Calculated properties

RPBE on r2SCAN geometries gives Au impurity in trimolybdenum silicide (Mo3Si) in Pm-3n, #223 (chemical-potential range limited by precipitation of the pure elements or by vacancies forming spontaneously, without other compounds as competing phases) (remark: not checked against measurements) an equilibrium activation energy of diffusion as an interstitial, from its most stable site (Mo-rich) of 7.62 eV and an equilibrium activation energy of diffusion as an interstitial, from its most stable site (Si-rich) of 6.40 eV.
PBEsol on r2SCAN geometries predicts that Mn impurity in iridium(IV) oxide (IrO2) in P42/mnm, #136 (chemical-potential range limited by precipitation of the pure elements or by vacancies forming spontaneously, without other compounds as competing phases) (remark: not checked against measurements) has an equilibrium activation energy of diffusion as an interstitial, from its most stable site (Ir-rich) of 4.51 eV and an equilibrium activation energy of diffusion as an interstitial, from its most stable site (O-rich) of 7.16 eV.
PBEsol on r2SCAN geometries predicts that Re impurity in divanadium nitride (V2N) in P-31m, #162 (chemical-potential range limited by precipitation of the pure elements or by vacancies forming spontaneously, without other compounds as competing phases) (remark: not checked against measurements) has an equilibrium activation energy of diffusion as an interstitial, from its most stable site (V-rich) of 6.13 eV and an equilibrium activation energy of diffusion as an interstitial, from its most stable site (N-rich) of 7.82 eV.
r2SCAN gives Cr impurity in titanium disilicide (TiSi2) in Fddd, #70 (chemical-potential range limited by precipitation of the pure elements or by vacancies forming spontaneously, without other compounds as competing phases) (remark: not checked against measurements; this route is in doubt) an equilibrium activation energy of diffusion as an interstitial, from its most stable site (Ti-rich) of 2.52 eV and an equilibrium activation energy of diffusion as an interstitial, from its most stable site (Si-rich) of 3.84 eV.
optB86b-vdW on r2SCAN geometries gives Fe impurity in zirconium disilicide (ZrSi2) in Cmcm, #63 (chemical-potential range limited by precipitation of the pure elements or by vacancies forming spontaneously, without other compounds as competing phases) (remark: not checked against measurements) an equilibrium activation energy of diffusion as an interstitial, from its most stable site (Zr-rich) of 3.92 eV and an equilibrium activation energy of diffusion as an interstitial, from its most stable site (Si-rich) of 3.92 eV.
optB86b-vdW on r2SCAN geometries predicts that In impurity in niobium(IV) carbide (NbC) in Fm-3m, #225 (chemical-potential range limited by precipitation of the pure elements or by vacancies forming spontaneously, without other compounds as competing phases) (remark: not checked against measurements; this route is in doubt) has an equilibrium activation energy of diffusion as an interstitial, from its most stable site (Nb-rich) of 10.55 eV and an equilibrium activation energy of diffusion as an interstitial, from its most stable site (C-rich) of 10.67 eV.
PBEsol on r2SCAN geometries gives dissolved Pd in Nb in Im-3m (remark: the same calculation in r2SCAN missed its lab check) an equilibrium activation energy of diffusion as an interstitial, from its most stable site of 3.82 eV.
optB86b-vdW on r2SCAN geometries predicts that Sn impurity in ditantalum carbide (Ta2C) in P-3m1, #164 (chemical-potential range limited by precipitation of the pure elements or by vacancies forming spontaneously, without other compounds as competing phases) (remark: not checked against measurements) has an equilibrium activation energy of diffusion as an interstitial, from its most stable site (Ta-rich) of 8.08 eV and an equilibrium activation energy of diffusion as an interstitial, from its most stable site (C-rich) of 9.07 eV.